With HSE06, we obtain for Al on Ga's site with added F near the interface of amorphous HfO2 on amorphous InGaZnO4 (2.9 Å into the amorphous InGaZnO4 from interface 1) (remark: one site in one model; this method missed its lab check) a 17O isotropic hyperfine interaction at the main spin-bearing atom, charge state 0 of -41.3 MHz.
Calculations on O interstitial near the amorphous HfO2/amorphous InGa3Zn2O8 interface (host a-HfO2, depth from interface 1: 0.7 Å, bonded neighbors: 1 O at q = +2, 2 Hf and 2 Zn at q = -2) with HSE06 (remark: one site in one model; this method missed its lab check) yield a 17O isotropic hyperfine interaction at the main spin-bearing atom, charge state -1 of -65.6 MHz.
With HSE06, we obtain for interstitial O near the interface of SiO2 on Si3N4 (1.5 Å into the amorphous Si3N4 from interface 2, bonded to 3 Si at charge +2, bonded to 2 Si at charge -2) (remark: one site in one model; the defect moves or rebonds away from this site; its depth differs with its charge; this method missed its lab check) a 17O isotropic hyperfine interaction at the main spin-bearing atom, charge state -1 of -37.0 MHz.
Calculations on Sn substituting for In, with F added, near the a-HfO2/a-In2O3 interface (d_int = 0.3 Å (in a-In2O3, from interface #1)) with HSE06 (remark: one site in one model; this method missed its lab check) yield a 17O isotropic hyperfine interaction at the main spin-bearing atom, charge state +1 of -69.1 MHz.
Calculations on O interstitial near the amorphous Al2O3/amorphous In3GaZn2O8 interface (amorphous In3GaZn2O8 side of interface no. 1, distance 2.8 Å, bonding environment (1 In, 1 O, 1 Zn) for q = +2 and (1 Al, 2 In, 1 Zn) for q = -2) with HSE06 (remark: one site in one model; its depth differs with its charge; this method missed its lab check) yield a 17O isotropic hyperfine interaction at the main spin-bearing atom, charge state -1 of -45.7 MHz.
With HSE06, we obtain for Al-on-Hf substitutional defect near the amorphous HfO2/amorphous Al2O3 heterointerface (6-coordinated site (all O) in amorphous HfO2, 1.1 Å away from interface 2) (remark: one site in one model; this method missed its lab check) a 17O isotropic hyperfine interaction at the main spin-bearing atom, charge state 0 of -56.8 MHz.
Calculations on O_i near the SiO2/Al0.25Ga0.75N interfaces (polar faces of Al0.25Ga0.75N) (5.7 Å into the amorphous SiO2 from interface 2, the N face, (000-1), of Al0.25Ga0.75N against SiO2, bonded to 1 O + 1 Si at charge +1, bonded to 1 Ga + 1 Si at charge -2) with HSE06 (remark: one site in one model; this method missed its lab check) yield a 17O isotropic hyperfine interaction at the main spin-bearing atom, charge state +1 of -50.5 MHz.
With HSE06, we obtain for interstitial O near the interface of orthorhombic Hf0.5Zr0.5O2(100) on amorphous SiO2 (4.4 Å into the amorphous SiO2 from interface 1, bonded to 2 Si at charge 0, bonded to 2 Si at charge -2) (remark: one site in one model; the defect moves or rebonds away from this site; this method missed its lab check) a 17O isotropic hyperfine interaction at the main spin-bearing atom, charge state -1 of -44.8 MHz.